crystal & space group & case & theory & calculated band gap [eV] \\
\hline
GeSbSe & C2/m & 2D slab, layer number N = 1 & HSE06+D3 & 0.94 \\